α-cristobalite SiO2(101) surface with 4.9 single silanol groups/nm², reaction O-H* + SiHMe3 → O-SiMe3* + H2 (first ligand exchange), in-plane supercell area of 1.63 nm² by transition-state theory on rev-vdW-DF2//r2SCAN+rVV10 (remark: r2SCAN+rVV10 missed its lab check on barriers) → log10 reaction rate (s⁻¹ per free site, from the gas, 1 Torr, 100 °C) -13.9, log10 reaction rate (s⁻¹ per free site, from the gas, 1 Torr, 200 °C) -10.7, log10 reaction rate (s⁻¹ per free site, from the gas, 1 Torr, 300 °C) -8.6, log10 reaction rate (s⁻¹ per free site, from the gas, 1 Torr, 400 °C) -7.1, base-10 logarithm of the forward reaction rate constant (s⁻¹) from the adsorbed complex at 100 °C -7.7, base-10 logarithm of the forward reaction rate constant (s⁻¹) from the adsorbed complex at 200 °C -3.6